* Co9PtNi2 [P4/mmm], +3% biaxial strain in the (001) plane: DFT (LDA) average DOS within approximately ±0.4 eV of the Fermi level 1.223 states/eV per atom, spin polarisation of the electronic states near the Fermi level -57.53 %, highest spin moment of any atom 1.691 μB
* MnPbCl₆ [No. 51], at the lattice parameters of PbTiCl₆: rVV10 (remark: doubtful) average DOS within approximately ±0.4 eV of the Fermi level 0.585 states/eV per atom, spin polarisation of the electronic states near the Fermi level 51.55 %
* MoTiW₂Se₈ [No. 25]: r2SCAN+rVV10 average DOS within approximately ±0.4 eV of the Fermi level 0.245 states/eV per atom
* WMoAl10 [P312], +2% biaxial strain in the (0001) plane: DFT (PBEsol) average DOS within approximately ±0.4 eV of the Fermi level 0.206 states/eV per atom, E_strained − E_unstrained 10.11 meV/atom, average in-plane stress (tensile positive) 5.165 GPa
* WMoTe4 [P21/m], +2.4% biaxial strain in the (001) plane: rVV10 average DOS within approximately ±0.4 eV of the Fermi level 0.378 states/eV per atom, average in-plane stress (tensile positive) 2.904 GPa
* Co7PtPd6 [P4/mmm], at 16 GPa: DFT (PBEsol) average DOS within approximately ±0.4 eV of the Fermi level 1.157 states/eV per atom, spin polarisation of the electronic states near the Fermi level -65.82 %, highest spin moment of any atom 1.789 μB
* orthorhombic dicobalt silicide: DFT (PBE) average DOS within approximately ±0.4 eV of the Fermi level 0.902 states/eV per atom, spin polarisation of the electronic states near the Fermi level -8.47 %, highest spin moment of any atom 0.502 μB
* Ni₉Fe₂Mn [No. 123], -1% (001) biaxial strain: WC average DOS within approximately ±0.4 eV of the Fermi level 0.790 states/eV per atom, spin polarisation of the electronic states near the Fermi level -34.43 %, highest spin moment of any atom 3.257 μB